First-principles data

formula  symmetry  system  method  result  expt.
Mg2ZnO3  No. 139  -  PBEsol  frequency of the lowest Γ-point optical mode (negative values denote imaginary frequencies) 159.9 1/cm; one-third of the trace of the high-frequency dielectric tensor 3.840; static refractive index n(0) averaged over directions 1.960; extraordinary minus ordinary refractive index -0.027  -
GeSi5  No. 51  under 4.5 GPa pressure  PBE  frequency of the lowest Γ-point optical mode (negative values denote imaginary frequencies) 79.94 1/cm  -
niccolite (NiAs)  -  -  PBE  frequency of the lowest Γ-point optical mode (negative values denote imaginary frequencies) 122.0 1/cm  -
MgBi2TiO6  No. 148  -  MACE-MPA-0 (machine-learned potential)  frequency of the lowest Γ-point optical mode (negative values denote imaginary frequencies) 74.05 1/cm  -
BaAlSi  No. 187  -  r2SCAN  frequency of the lowest Γ-point optical mode (negative values denote imaginary frequencies) 118.0 1/cm  -
In3GaTe4  No. 97  -  PBEsol  frequency of the lowest Γ-point optical mode (negative values denote imaginary frequencies) -47.37 1/cm  -
L10 PtPd  No. 123  under biaxial strain of -1% in the (001) plane  PBEsol  frequency of the lowest Γ-point optical mode (negative values denote imaginary frequencies) 146.9 1/cm  -
delta′-NbN  -  uniaxial [0001] strain of +2%  PBEsol  frequency of the lowest Γ-point optical mode (negative values denote imaginary frequencies) 178.3 1/cm  -
Cd3Hg3Zn2Se8  No. 35  under biaxial strain of +1.6% in the (001) plane  PET-OMat-S (machine-learned potential)  frequency of the lowest Γ-point optical mode (negative values denote imaginary frequencies) 23.13 1/cm  -
BN  No. 187  under biaxial strain of +1% in the (0001) plane  optB88-vdW  frequency of the lowest Γ-point optical mode (negative values denote imaginary frequencies) 53.21 1/cm  -
alpha-quartz BeF2  P3121  -  PBEsol  frequency of the lowest Γ-point optical mode (negative values denote imaginary frequencies) 87.02 1/cm; one-third of the trace of the high-frequency dielectric tensor 1.832; static refractive index n(0) averaged over directions 1.354; extraordinary minus ordinary refractive index 0.003  BeF2 (amorphous): refractive index = 1.275 (visible light, printed wavelength doubtful)
CoRu  Cmme  -  PET-OMat-S (machine-learned potential)  frequency of the lowest Γ-point optical mode (negative values denote imaginary frequencies) -183.7 1/cm  -
rocksalt AlN  -  +2% uniaxial deformation along [111], cell otherwise fixed  PBE+D3  frequency of the lowest Γ-point optical mode (negative values denote imaginary frequencies) 434.3 1/cm  -
HfN  P63/mmc  +1.6% uniaxial strain along [0001], other dimensions held  r2SCAN  frequency of the lowest Γ-point optical mode (negative values denote imaginary frequencies) 134.8 1/cm  -
Co2NiCu3  No. 164  -  EAM (force field)  frequency of the lowest Γ-point optical mode (negative values denote imaginary frequencies) 60.88 1/cm  -
VMoC2  No. 123  -  PET-MAD-S 1.6 (machine-learned potential)  frequency of the lowest Γ-point optical mode (negative values denote imaginary frequencies) -123.7 1/cm  -
FeCo  Pm-3m  -  PBE  frequency of the lowest Γ-point optical mode (negative values denote imaginary frequencies) 261.4 1/cm  -
Ge2SSe  -  sheet, +1% uniaxial strain in its plane, at right angles to a shortest lattice vector  PBEsol  frequency of the lowest Γ-point optical mode (negative values denote imaginary frequencies) 77.80 1/cm  -
Sr3HfTiO7  No. 107  -  MACE-MPA-0 (machine-learned potential)  frequency of the lowest Γ-point optical mode (negative values denote imaginary frequencies) -168.9 1/cm  -
Mg2Pb  Fm-3m  +0.75% biaxial strain in the (001) plane  PBE  frequency of the lowest Γ-point optical mode (negative values denote imaginary frequencies) 161.4 1/cm  -
In2PAs  No. 115  under biaxial strain of -1.5% in the (001) plane  GFN1-xTB (tight binding)  frequency of the lowest Γ-point optical mode (negative values denote imaginary frequencies) 28.93 1/cm  -
Mg5ZnO6  No. 65  under 5 GPa pressure  PBEsol  frequency of the lowest Γ-point optical mode (negative values denote imaginary frequencies) 176.0 1/cm; one-third of the trace of the high-frequency dielectric tensor 3.456; static refractive index n(0) averaged over directions 1.859  -
hcp Ru  P63/mmc  +2% biaxial strain in the (0001) plane  EAM (force field)  frequency of the lowest Γ-point optical mode (negative values denote imaginary frequencies) 192.5 1/cm  -
Nb2CN  No. 166  -  PBE  frequency of the lowest Γ-point optical mode (negative values denote imaginary frequencies) 163.0 1/cm  -
Li2SnN2  No. 164  sheared by +3.38% between the [0001] and [1-100] axes  MACE-MPA-0 (machine-learned potential)  frequency of the lowest Γ-point optical mode (negative values denote imaginary frequencies) 206.7 1/cm  -
Sb2Te3  -  two-dimensional (2D) nanosheet, biaxial in-plane strain ε = -2%  PBE+D4  frequency of the lowest Γ-point optical mode (negative values denote imaginary frequencies) 48.76 1/cm  -
L12 AuCu3  -  uniaxial [001] strain of +2%  PBEsol  frequency of the lowest Γ-point optical mode (negative values denote imaginary frequencies) 117.8 1/cm  -
WZ AlAs  -  -  WC  frequency of the lowest Γ-point optical mode (negative values denote imaginary frequencies) 67.75 1/cm  -
Al2Rh  No. 123  sheared by +6.75% between the [100] and [001] axes  r2SCAN  frequency of the lowest Γ-point optical mode (negative values denote imaginary frequencies) 161.0 1/cm  -
CrSe2  No. 194  under biaxial strain of +2% in the (0001) plane  r2SCAN+rVV10  frequency of the lowest Γ-point optical mode (negative values denote imaginary frequencies) 24.90 1/cm  -
CdSbS2Br  No. 12  uniaxial [100] strain of -3%  r2SCAN  frequency of the lowest Γ-point optical mode (negative values denote imaginary frequencies) 23.93 1/cm; one-third of the trace of the high-frequency dielectric tensor 7.404; static refractive index n(0) averaged over directions 2.721  -
CsKAgAuCl6  F-43m  -  PET-OMAD-S (machine-learned potential)  frequency of the lowest Γ-point optical mode (negative values denote imaginary frequencies) -122.0 1/cm  -